amorphous In-Zn oxide (In:Zn = 1:3), Zn atom (bonded to 4 O; 3.37 Å from the defect) at an O vacancy with one H 4.1 Å away (charge -1; as H on metal; the missing O was bonded to 1 In and 3 Zn; the metals nearest to the vacant site are In at 1.4 Å, Zn at 1.8 Å, Zn at 2.1 Å, Zn at 2.7 Å and Zn at 3.3 Å) by LAK on r2SCAN geometries (remark: such values missed their lab check; a learned potential made the glass; it may ionize in a larger cell; metals trap two of the electrons, and in HSE06 such forms are almost never as stable as charge +1) => QCC C_Q for Zn-67 19.4 MHz
hydroxylated wurtzite ZnO(0001), with 5.6 bridging OH per nm², O atom (bonded to C, and to Zn of the surface; O-C 1.17 Å, O-surface Zn 2.27 Å) of intact adsorbed Mo(CO)6, coverage 0.92 per nm² by HSE06 ΔSCF on r2SCAN+rVV10 geometries (remark: not checked against measurements; the slab has an unscreened polarization field; a bond of the surface opens) => ΔEB(O 1s) vs. O bonded to C in gas-phase molybdenum hexacarbonyl -3.72 eV
inward diffusion of C at the Si/Ti-terminated TiSi(210) surface, axes b < c < a, 1.0 C atoms/nm², from its most stable site up to 2.15 Å deep to that 2.15 to 4.3 Å deep by BEEF-vdW on rescaled rev-vdW-DF2 geometries (remark: not checked against measurements; a host atom moved far off its site) => overall electronic energy barrier (w/o ZPVE) 1.82 eV
zirconium disilicide (ZrSi2) in Cmcm, interstitial P (P_i) diffusion, resting state: P_Si + kicked-out Si by RPBE on rescaled r2SCAN geometries (remark: not checked against measurements; a lower path may have been missed) => activation energy for migration in the (010) plane neglecting zero-point energy 1.01 eV, energy barrier to diffusion parallel to the (010) plane with zero-point vibrational energy from r2SCAN 1.00 eV
3C-gallium monophosphide, point defect Cu_Ga, defect charge -1, electron spin 1/2, point symmetry ~C1 by PBEsol on HSE06 geometries => total net spin on copper atoms 0.20 electrons, total net spin on gallium atoms 0.12 electrons, total net spin on phosphorus atoms 0.68 electrons
bixbyite diindium trioxide, nearest-neighbor Ti_In–N_O pair, charge +3, spin 1/2, on the In site with 6 O at a mean 2.19 Å, about C1 symmetry, nucleus: O with 4 In at 2.09 to 2.30 Å, 3.24 Å from the atom with the most spin by HSE06 => ¹⁷O isotropic hyperfine coupling constant -2.46 MHz, A_dip(¹⁷O) (A∥ = A_iso + 2A_dip) -2.01 MHz, ¹⁷O quadrupole coupling constant -1.89 MHz, electric field gradient asymmetry parameter 0.82, N↑ − N↓ in the atom's Voronoi cell 0.011 electrons, p-projected spin magnetization within the atom's PAW sphere 0.009 electrons
amorphous In-Ga-Zn oxide (In:Ga:Zn = 3:1:1), Zn atom (neighbours O at 1.94, 2.01 and 2.05 Å; H at 1.64 Å; nearest metal In at 3.10 Å; 1.64 Å from the defect) at an O vacancy with one H 4.0 Å away (charge -1; as H on metal; the missing O was bonded to 2 In and 2 Zn; the metals nearest to the vacant site are Ga at 1.6 Å, In at 1.6 Å, Zn at 2.1 Å, Ga at 3.2 Å and Zn at 3.4 Å) by r2SCAN ΔSCF (remark: not checked against measurements; a learned potential made the glass; it may ionize in a larger cell; metals trap two of the electrons, and in HSE06 such forms are almost never as stable as charge +1; without the cell's charged background, about 0.2 eV higher per unit of positive charge) => Zn 2p XPS binding energy shift vs. the mean over Zn atoms in the defect-free film -0.19 eV
MeOH adsorbed on bare diamond(100), with symmetric dimers (2×1), coverage 0.99 per nm², reacted: split into CH3O (on C) and H (on C), 1 O-H bond opened by ωB97M-V//r2SCAN+rVV10 (remark: the same calculation in r2SCAN+rVV10 missed its lab check; other products may be lower) => adsorption energy with surface reaction, referenced to the gas-phase molecule (exothermic negative) -3.56 eV
pristine Mo(110), band of the symmetric C-H stretch of CH3 bonded to Al (one mode per cell) at the reacting site after the step AlMe3 → AlMe2* + Me*, 1.1 nm² supercell by PBEsol (remark: not checked against measurements; the product may have lower forms) => integrated IR absorption intensity per cell, polarised along the surface normal 5.4 km/mol
TiTaN2 in I4_1/amd, Sb diffusing by the vacancy mechanism, alloy with ordered site occupancy, diffusing atom at a N lattice site, forming a pair with a missing N atom by optB86b-vdW on r2SCAN geometries (remark: the same calculation in r2SCAN missed its lab check; diffusion in real samples may be far faster) => activation energy for diffusion including the vacancy formation energy relative to N2 4.28 eV
In-Zn-O in the amorphous phase (In:Zn at. ratio 5:1), O atom (neighbours In at 2.15 Å (which has 5 O), In at 2.24 Å (6 O), In at 2.37 Å (4 O), In at 2.45 Å (6 O); 3.46 Å from the defect) at an O vacancy holding one H (charge -1; as H on metal; the missing O was bonded to 3 In; nearest metals In at 1.7 Å, In at 1.9 Å, In at 2.3 Å, Zn at 3.0 Å and In at 3.8 Å) by LAK on r2SCAN geometries (remark: such values missed their lab check; a learned potential made the glass; it may ionize in a larger cell; metals trap two of the electrons, and in HSE06 such forms are almost never as stable as charge +1) => ¹⁷O quadrupolar coupling constant C_Q -2.97 MHz, quadrupolar asymmetry parameter ηQ 0.49
rutile TiO2 with 2 Ti replaced by Ga and 1 oxygen vacancy in a supercell of 8 formula units, lowest-energy configuration found, (101) film coherently strained to MoO2, space group P1 by r2SCAN+rVV10 (remark: not checked against measurements; for one orientation of the dopants; the film keeps a shear from its dopants' order) => film in-plane strain set through the basal cell parameter (positive in tension) 5.84 %, in-plane strain imposed via lattice parameter c (positive = tensile) -6.49 %
m-HfO2(001)/a-SiO2 heterostructure, Hf atom (bonded to 6 O at 2.05 to 2.32 Å and 1 Si at 2.82 Å; 1.9 Å from the defect's centre; 1.0 Å into the monoclinic HfO2 from the interface) at an O vacancy (charge 0; 0.6 Å into the amorphous SiO2 from the interface) in a stack by PBEsol ΔSCF on HSE06 geometries (remark: atoms' shifts narrowly missed their lab check; one small model of the interface; the frozen core made Hf's shifts 21% too large in test molecules) => defect-induced shift in the Hf 4f binding energy of the same atom -0.02 eV, initial-state contribution to the Hf 4f core-level shift relative to the same atom without the defect 0.28 eV, core-hole screening contribution to the Hf 4f shift with respect to the same atom in the absence of the defect -0.30 eV
TS of the protolysis B(CH3)3(g) + CH3CH2OH(g) → B(CH3)2(OCH2CH3)(g) + CH4(g), on the singlet potential energy surface by ωB97X-D3(BJ) => absolute value of the imaginary frequency 1388 cm^-1, r_B–H (extra reactant–reactant bond) 1.44 Å, Mayer bond order for the additional inter-reactant B-H bond 0.17, total Hirshfeld charge of the reactant 1 fragment -0.09 e
monoclinic hafnium(IV) oxide in P2_1/c, nearest-neighbor Sn_Hf–C_O pair, 3-fold Hf-coordinated O site, mean distance 2.08 Å, total magnetic moment 2 μB for q = 0 and 1 μB for q = -1, metastable configuration for q = -1 by r2SCAN (remark: one charge is never the lowest (negative U); the spin is unsure; the host also self-traps holes; such values missed their lab check) => PL band width W(0 K) for hole capture by the -1 state 0.49 eV
reaction Ni(CH2CHCH2)(Cp)* → Ni(CH2CHCH2)* + (Cp)* on Al/Ni-terminated NiAl(110) precovered with 4.3 C2H5 per nm², 0.94 nm² surface supercell by optB88-vdW//rev-vdW-DF2 (remark: the same calculation in rev-vdW-DF2 missed its lab check on clean surfaces' barriers; the layer rearranges into a higher form than its reference, and a lower one may exist; a lower path, on which other bonds change too, may exist; a lower path may have been missed; only an estimate, as no saddle converged) => Ea from the adsorbed reactant 2.58 eV, Ea,app (from the gas-phase reactant) 2.14 eV
SnS-structured monolayer SnGeSeTe with Ge and Te uppermost and Sn and Se lowermost, optimized after seeding polar displacements by PBEsol (remark: not checked against measurements) => Z_eff per metal atom over its polar displacement 6.7 e
gaseous MnCp(CO)2(CNMe), name: dicarbonyl(cyclopentadienyl)(methyl isocyanide)manganese by G0W0@ωB97X-D3(BJ)//ωB97X-D3(BJ) (remark: not checked against measurements) => IE of occupied level 7, numbered from the top with degenerate levels merged 13.1 eV, IE of occupied level 8, numbered from the top with degenerate levels merged 13.3 eV, IE of occupied level 9, numbered from the top with degenerate levels merged 13.8 eV, IE of occupied level 10, numbered from the top with degenerate levels merged 13.9 eV, IE of occupied level 11, numbered from the top with degenerate levels merged 14.6 eV, IE of occupied level 12, numbered from the top with degenerate levels merged 14.8 eV
rocksalt-structured GaN with 25% of its cation sites taken by Mg and 8.33% by W, stress-free, Ga32Mg12W4N48 SQS supercell, one configuration by r2SCAN (remark: the same calculation in r2SCAN+rVV10 missed its lab check) => total energy relative to the wurtzite structure 444.4 meV per formula unit
bare Ir(111) surface, C atom (in C7H9Ru; bonded to H, 2 C and Ru; one of 4 alike) of the adsorbed product of the step Ru(EtCp)2 → Ru(EtCp)* + EtCp*, 0.98 nm⁻² coverage by r2SCAN+rVV10 (remark: the product may have lower forms) => r(C-H) 1.08 Å, d_min(C–C) 1.43 Å, longest C-C bond distance 1.44 Å, r(C-Ru) 2.19 Å, z coordinate relative to the highest non-hydrogen atom of the slab without adsorbate 3.7 Å
V_N + H near the Si3N4/Si(001) interface, a-Si3N4 side of interface 1, d = 3.7 Å by HSE06 (remark: one site in one model; this method missed its lab check) => isotropic HFCC (29Si) of the atom with the largest spin population, charge state -1 -199.0 MHz
N out-diffusion at Al-terminated Al3Ta(110), N_sub → N_ads between lowest-energy sites, starting depth ≤ 2.15 Å, weakest-bound of 3 adatoms per cell (4.3 nm⁻²), the rest coadsorbed by RPBE on rescaled rev-vdW-DF2 geometries (remark: not checked against measurements) => overall electronic energy barrier (w/o ZPVE) 1.00 eV
wurtzite AlN in P63mc, B on Al's site next to Be on Al's site, charge -1, atom: B with 4 N at 1.62 to 1.73 Å, part of the defect by PBEsol ΔSCF on r2SCAN geometries (remark: such values missed their lab check, which had only other elements) => B 1s BE shift referenced to the boron-on-aluminum defect with charge 0 -0.63 eV
Al2O3(1-102) (α phase) with a fluorinated surface of 8.2 terminal and 8.2 bridging F per square nanometre, etch step *AlF + *O + HCl(g) → *AlF-Cl + *O-H (HCl splitting its H-Cl bond), at a site with one Al that starts bonded to O at 1.83, O at 1.85, O at 1.88, O at 1.94, O at 2.00 and F at 1.93 Å, 1.22 nm² cell by HSE06-D3(BJ)//r2SCAN+rVV10 (remark: the surface is metastable, as it has a lower form) => calculated electronic gap of the starting thin slab model, counting surface states 7.52 eV, vacuum-referenced highest occupied eigenvalue of the slab prior to the step -12.47 eV, energy of the lowest unoccupied state of the initial slab, referenced to vacuum -4.95 eV
exchange reaction WO(CH3)3Cl(g) + Al(CH3)3(g) → WO(CH3)4(g) + Al(CH3)2Cl(g) by PW6B95-D3(BJ)//ωB97X-D3(BJ) (remark: not checked against measurements) => ΔHr(T = 298 K) -1.4 kJ/mol
In-Ga-O in the amorphous phase (In:Ga at. ratio 1:1), Ga atom (bonded to 4 O; 3.66 Å from the defect) at an O vacancy (charge 0; the missing O was bonded to 2 In and 2 Ga; nearest metals In at 2.0 Å, Ga at 2.0 Å, Ga at 2.4 Å, In at 2.9 Å and In at 3.4 Å) by r2SCAN (remark: not checked against measurements; a learned potential made the glass; with the core hole its sign may differ) => Ga 1s XPS binding energy shift (initial-state approximation) referenced to the mean of all Ga sites in the defect-free film -0.25 eV, initial-state chemical shift of the Ga 1s XPS binding energy from the same atom's defect-free value 0.06 eV
In-Ga-O in the amorphous phase (In:Ga at. ratio 1:5), O atom (bonded to 2 In and 2 Ga at 1.83 to 2.27 Å), defect-free, melt-quenched sample 5 by LAK on r2SCAN geometries (remark: such values missed their lab check; a learned potential made the glass) => ¹⁷O quadrupolar coupling constant C_Q -2.75 MHz
bare (101) surface of anatase TiO2, ordered monolayer of the carboxylic acid C8H8O2 (R-COOH → RCOO* + H*, R = benzyl, H* on a surface anion) by rev-vdW-DF2 (remark: not checked against measurements; a small difference, which magnifies errors) => differential reaction energy per molecule from 2.58 to 3.45 molecules/nm² (negative = favorable) -1.6 eV, differential reaction energy per molecule from 3.45 to 5.17 molecules/nm² (negative = favorable) -0.7 eV
nickel monosilicide (NiSi) in Pnma, randomly distributed Ti_Ni substitutional defects, 24% of Ni sites, equivalent to 12.0 per 100 total lattice sites by PBEsol (remark: the lattice partly rebuilt itself on relaxing; a cell changed shape, which a film might not allow) => RMS atomic displacement from lattice sites 0.35 Å, ε₁,max over all cells, relative to the perfect crystal at equal volume, ±2 points 9.9 %
cubic calcium difluoride, interstitial Al (Al_i) diffusion, path: the lowest for long-range travel, charge +1 by PBEsol (remark: not checked against measurements) => activation energy for migration 1.16 eV
amorphous TiO2 with one added Rh atom, most stable site in each amorphous cell, cell-averaged by r2SCAN (remark: not checked against measurements; a learned potential made the glass) => (3+/1+) transition level above the valence band 2.04 eV
bare InP(110) surface, Si atom (bonded to 2 N and 2 C) of intact adsorbed SiMe2(NMe2)2, 0.68 nm⁻² coverage by HSE06 ΔSCF on r2SCAN+rVV10 geometries (remark: not checked against measurements) => Si 2p3/2 core-level shift (CLS) referenced to Si with 2 N and 2 C bonded neighbours in an isolated SiMe2(NMe2)2 molecule 0.30 eV